Crystal & Symmetry & Case & Theory & Surface energy [J/m²] \\
\hline
In$_5$Bi$_3$ & I4/mcm, tetragonal & (211) slab & r²SCAN+rVV10 & 0.51 \\
As$_{16}$S$_{17}$ & P2, monoclinic & (010) slab & r²SCAN+rVV10 & 0.17 \\